Q: What does r2SCAN+rVV10 give for the ligand transfer F* + SiCl(CH3)3 → Cl* + SiF(CH3)3, which hands Cl to a top Ga atom (originally bonded to 5 F) on fivefold site on the (011̄2) surface of GaF₃ (2.01 nm^2 surface supercell)?
A: The Cl-Ga separation at the saddle point (bond formed in the reaction) is 2.25 angstrom, the Si-F separation at the saddle point (bond formed in the reaction) is 2.13 angstrom, the Si-Cl separation at the saddle point (bond broken in the reaction) is 2.55 angstrom and the lower bound on the imaginary frequency of the transition state is 117 1/cm.